Simulation summary

## AlH3(N(CH3)3) adsorbed on Mo(110) precovered with 2.9 (CH3)3CN per nm², 1.75 nm² cell
RPBE//rev-vdW-DF2 results
remark: the same calculation in rev-vdW-DF2 missed its lab check on clean surfaces; it may split as it lands; an adsorbed state may be short-lived; the clean surface's cell may differ in width
adsorption energy relative to that on the clean surface (positive = destabilized): 1.92 eV

## atomic H adsorbed on Si-terminated CoSi2(111) precovered with 2.7 (Cp) per nm², surface cell area 1.49 nm²
rev-vdW-DF2 results
remark: this method missed its lab check on clean surfaces; the search may have missed a lower arrangement of the layer; the clean surface's cell may differ in width
adsorption energy relative to that on the clean surface (positive = destabilized): -0.01 eV

## atomic H adsorbed on Rh(211) precovered with 2.2 hfac per nm², 1.78 nm² cell, hfac: hexafluoroacetylacetonate
RPBE//rev-vdW-DF2 results
remark: the same calculation in rev-vdW-DF2 missed its lab check on clean surfaces; the layer rearranges into a lower form than its reference; the search may have missed a lower arrangement of the layer; the clean surface's cell may differ in width
adsorption energy relative to that on the clean surface (positive = destabilized): 0.15 eV

## Ir(CH2CHCHCH2)Cp adsorbed on Ir(111) precovered with 5.6 NH per nm², surface cell area 1.61 nm²
rev-vdW-DF2 results
remark: this method missed its lab check on clean surfaces; the layer has a lower arrangement that the search missed; the search may have missed a lower arrangement of the layer; it binds differently on the clean surface
adsorption energy relative to that on the clean surface (positive = destabilized): 0.13 eV

## Ni(dmap)2 adsorbed on Ni/Si-terminated NiSi(111) precovered with 2.6 N(CH3)2 per nm², 1.54 nm² cell, dmap: 1-dimethylamino-2-propoxide
r²SCAN+rVV10//rev-vdW-DF2 results
remark: the same calculation in rev-vdW-DF2 missed its lab check on clean surfaces; the layer rearranges into a higher form than its reference, and a lower one may exist; an adsorbed state may be short-lived
adsorption energy relative to that on the clean surface (positive = destabilized): 2.23 eV

## (CH3)3CNH2 on Ru(0001) in the presence of preadsorbed Cp (1.9 × 10¹⁴ cm⁻²), surface cell area 1.59 nm²
optB88-vdW//rev-vdW-DF2 results
remark: the same calculation in rev-vdW-DF2 missed its lab check on clean surfaces; the clean surface's cell may differ in width
adsorption energy relative to that on the clean surface (positive = destabilized): 0.33 eV

## SiH3SiH2SiH2 adsorbed on Ni-terminated δ-Ni2Si(100) (axes b < a < c) precovered with 22.9 Ni per nm², 1.05 nm² cell
RPBE//rev-vdW-DF2 results
remark: the same calculation in rev-vdW-DF2 missed its lab check on clean surfaces; an adsorbate has partly split
adsorption energy relative to that on the clean surface (positive = destabilized): 0.72 eV

## Al(CH3)3 adsorbate on the CoAl(110) slab with mixed Al–Co termination and a pre-existing adlayer of 6.6 CH3 units per nm², surface cell area 0.91 nm²
optB88-vdW//rev-vdW-DF2 results
remark: the same calculation in rev-vdW-DF2 missed its lab check on clean surfaces; an adsorbed state may be short-lived; it may split as it lands; it binds differently on the clean surface
adsorption energy relative to that on the clean surface (positive = destabilized): 0.53 eV

## SiH4 adsorbate on the CoSi(100) slab with mixed Co–Si termination and a pre-existing adlayer of 4.3 PF3 units per nm², surface cell area 1.17 nm²
RPBE//rev-vdW-DF2 results
remark: the same calculation in rev-vdW-DF2 missed its lab check on clean surfaces; it may split as it lands
adsorption energy relative to that on the clean surface (positive = destabilized): 0.30 eV

## Si3H8/Si-terminated NbSi2(10-12) with an Br precoverage of 6.5 nm⁻², surface cell area 1.53 nm²
r²SCAN+rVV10//rev-vdW-DF2 results
remark: the same calculation in rev-vdW-DF2 missed its lab check on clean surfaces; the surface itself rearranges; an adsorbed state may be short-lived; it may split as it lands; it binds differently on the clean surface
adsorption energy relative to that on the clean surface (positive = destabilized): 1.16 eV

## adsorbed SiH2Cl2 on tetragonal WSi2(112) (Si termination, 18.5 W/nm² preadsorbed), surface cell area 1.24 nm²
rev-vdW-DF2 results
remark: this method missed its lab check on clean surfaces; the surface itself rearranges; an adsorbed state may be short-lived; it may split as it lands; the layer is metastable; it binds differently on the clean surface
adsorption energy relative to that on the clean surface (positive = destabilized): -3.46 eV

## Al(CH3)2Cl on NiAl(110) with mixed Al/Ni termination and a dmap precoverage of 2.4 per nm², 1.64 nm² cell, dmap: 1-dimethylamino-2-propoxide
rev-vdW-DF2 results
remark: this method missed its lab check on clean surfaces; the layer has a lower arrangement that the search missed; the clean surface's cell may differ in width
adsorption energy relative to that on the clean surface (positive = destabilized): 0.51 eV